Simulation summary

## Ac2Sb3S2 (space group #63)
r2SCAN meta-GGA results
plasma energy along the c direction: 5.27 eV